DFT results

crystal  case  theory  remark  (0/-1) charge transition level above the VBM of 4H-SiC [eV]
interstitial H near the interface of SiO2 on the polar faces of 4H-SiC (model 3)  3.1 Å into the amorphous SiO2 from interface 1, the Si face, (0001), of 4H-SiC against SiO2, bonded to 1 O at charge +1, bonded to 1 Si at charge -1  TASK  one site in one model; a metastable level in HSE06; its rebonding leaves an atom further out short of a bond; the defect moves or rebonds away from this site; the same calculation in HSE06 missed its lab check  1.46